Calculations on SiH2Cl2 adsorbed on bare Si(111), with adatoms and rest atoms (2×2) (coverage 0.65 per nm², intact) with HSE06-D3//r2SCAN+rVV10 (remark: the same calculation in r2SCAN+rVV10 missed its lab check; at best metastable, as a reacted form is lower in r2SCAN+rVV10) yield an adsorption energy, defined as E(adsorbate/surface) − E(surface) − E(free adsorbate) of -0.56 eV. Calculations on Te-substituted 2H-WS₂ (P63/mmc, 1% of S replaced, N_Te = 3.7×10²⁰ cm⁻³) (layered bulk, neutral dopants in a periodic supercell, undoped r2SCAN+rVV10 lattice parameters, without SOC) with r2SCAN on r2SCAN+rVV10 geometries (remark: not checked against measurements) yield a separation above the conduction band edge of the valley at 0.25 of the way from K to H, undoped host of 0.169 eV and a doping-induced change in the energy of the conduction valley at 0.25 of the way along K→H relative to the CBM of 0.025 eV. Calculations on the H-Nb pair (Hᵢ–Nb_Zr) in monoclinic ZrO₂ (lowest-energy structure taken separately for each charge) with DFT-HSE06 (remark: not checked against measurements) yield a relaxation volume in charge state +1 with the Fermi level at the valence band maximum of -1.4 Å³ and a defect relaxation volume in charge state +1 at EF = E_CBM of -2.0 Å³. Calculations on a Ga atom (neighbours O at 1.84, 1.88, 1.96, 1.96 and 2.02 Å; nearest metal Ga at 2.97 Å; 2.41 Å from the defect) at interstitial H (charge +1; as a hydroxyl; nearest metals Ga at 2.4 Å, Ga at 2.4 Å, Ga at 2.5 Å, Ga at 2.5 Å and Ga at 2.6 Å) in amorphous Ga₂O₃ with LAK on r2SCAN geometries (remark: such values missed their lab check; a learned potential made the glass) yield a quadrupole interaction constant C_Q of the ⁷¹Ga nucleus of 16.3 MHz and a quadrupolar asymmetry parameter ηQ of 0.66. Calculations on the wet-etch step in which liquid water breaks the Si-H bond of the silicon model cluster SiH(SiH₃)(OH)-H (in neat water with 3 additional explicit waters, associative route) with PBE0-D3(BJ)/SMD//B3LYP-D4 (remark: this method missed its lab check) yield a free energy of activation ΔG_act (25 °C, max. rise from reactants or any prior minimum) of 90.9 kJ mol⁻¹ and a decadic logarithm of the Eyring–Polanyi rate per bond in s⁻¹ at 25 °C in neat water of -3.1. Calculations on Ca substituting for Ti in rhombohedral BaTiO₃ with DFT-r2SCAN yield a Bader charge on Ca for defect charge state q = 0 of 1.54 e and a Bader charge on Ca for defect charge state q = -2 of 1.52 e. With DD-PBE0 on HSE06 geometries, we obtain for Ge on C's site next to Mg on C's site in C (space group Fd-3m) (charge +1, spin 1/2, about Cs symmetry, nucleus: C with 4 C at 1.52 to 1.55 Å, 2.31 Å from the atom with the most spin, mean of 2 alike) an isotropic ¹³C hyperfine coupling constant of 16.5 MHz, a ¹³C anisotropic hyperfine parameter b (A∥ = a + 2b) of 4.99 MHz and a local spin population from Voronoi analysis of 0.034 electrons. With transition-state theory on r2SCAN+rVV10 with RPBE's prefactor, we obtain for one Al adatom on strained Ni(111) (εxx = εyy = +1.5%) (remark: not checked against measurements) a single-path hopping rate in the most favorable direction at 25 °C of 9.1e+10 s⁻¹. Calculations on the W-La pair (W_Hf–La_Hf) in monoclinic HfO₂ (space group P2₁/c, monoclinic) (charge 0, spin 1/2, about C1 symmetry, nucleus: O with 3 Hf at 2.09 to 2.39 Å, 1 W at 2.17 Å and 1 O at 2.32 Å, 2.17 Å from the atom with the most spin) with r2SCAN on HSE06 geometries (remark: the sign means little, as η is near 1) yield a nuclear quadrupole coupling constant of ¹⁷O of -2.45 MHz. Calculations on hexafluorobutadiene adsorbed on Ge(100)-(2×1), with one OH and one H on each dimer, and every OH on the same side of the row (coverage 0.78 per nm², intact) with rev-vdW-DF2//r2SCAN+rVV10 (remark: not checked against measurements; at best metastable, as a reacted form is lower in r2SCAN+rVV10) yield an adsorption energy, defined as E(adsorbate/surface) − E(surface) − E(free adsorbate) of -0.36 eV. With rev-vdW-DF2, we obtain for the band of the bend of OH bonded to three La (the lower in wavenumber of 2 such; one mode per cell) at the reacting site before the step O-H* + SiMe3(NMe2) → O-SiMe3* + HNMe2 on hydroxylated hexagonal La₂O₃(0001) surface with 10.0 OH/nm² (supercell cross-section 1.2 nm²) (remark: such values missed their lab check in r2SCAN+rVV10; one of several forms of this termination) a harmonic frequency of 384 cm^-1. With rev-vdW-DF2 on r2SCAN+rVV10 geometries, we obtain for a single Nb adatom on suspended graphene containing a divacancy with its 4 edge atoms alternately replaced by N and O (remark: the same calculation in r2SCAN+rVV10 missed its lab check) an adsorption energy at the most stable site, relative to the isolated atom (positive = bound) of 6.88 eV, a saddle-point energy for permeation relative to the free atom of -3.98 eV, an energy change from an adatom on the pristine sheet to the most stable site of -5.41 eV and an energy at the top of the pass-through path measured from the adatom state on the pristine monolayer of -2.52 eV. With DFT-r2SCAN, we obtain for an O atom (of a hydroxyl; neighbours Zn at 2.00 Å (which has 4 O), Zn at 2.05 Å (4 O), Zn at 2.34 Å (5 O); H at 0.981 Å; 0.98 Å from the defect) at interstitial H (charge +1; as a hydroxyl; nearest metals Zn at 2.3 Å, Zn at 2.4 Å, Ga at 2.6 Å, Zn at 2.7 Å and Zn at 3.1 Å) in a-Ga-Zn-O (cation ratio Ga:Zn = 1:2) (remark: not checked against measurements; a learned potential made the glass; includes a lasting rearrangement of the glass; without the cell's charged background, about 0.2 eV higher per unit of positive charge; with the core hole its sign may differ) an O 1s binding energy shift in the initial-state approximation, relative to the O mean in the pristine film of 0.71 eV and an O 1s binding energy shift in the initial-state approximation, relative to the same atom without the defect of 0.67 eV. Calculations on the vacancy-C pair (V_Al–C_Al) in corundum (Al₂O₃) (charge +3, C3 symmetry, local vibrational mode: the 2nd highest of 2, mostly of atoms other than the defect's C) with PBEsol at r2SCAN's lattice (remark: its lab check passed, but had no case like this; the ground state's spin is unsure) yield a harmonic vibrational frequency of 1084 cm^-1. Calculations on a C atom (in CH3; bonded to 3 H, and to Si of the surface) of reacted InMe3 (split into CH3In (on Co and Si), CH3 (on Co and Si) and CH3 (on Si)) on bare CoSi2(111), ending in a Si-Co-Si trilayer (coverage 0.91 per nm²) with r2SCAN ΔSCF on r2SCAN+rVV10 geometries (remark: not checked against measurements; other products may be lower) yield a C 1s CLS (ref.: C bonded to 3 H and In in InMe3 gas, WF of adsorbate-free surface added) of -0.63 eV, an initial-state part of the C 1s shift (relative to C bonded to 3 H and In in gaseous InMe3, after adding the adsorbate-free surface's work function) of 1.45 eV and a final-state (screening) part of the C 1s shift (relative to C bonded to 3 H and In in gaseous InMe3, after adding the adsorbate-free surface's work function) of -2.08 eV. With DFT-HSE06, we obtain for the Al-Al pair (Al_Si–Al_Si) in N2 O1 Si2 (space group Cmc2₁, orthorhombic) (charge 0, spin 1, about C1 symmetry, nucleus: Si with 1 O at 1.61 Å and 3 N at 1.67 to 1.77 Å, 3.38 Å from the atom with the most spin) (remark: the isotropic part lacks core polarization) a ²⁹Si HFC Axx (principal value of smallest magnitude) of 13.1 MHz, a middle principal silicon-29 HFC value by magnitude of 13.8 MHz and a ²⁹Si principal hyperfine coupling constant of largest magnitude of 14.4 MHz.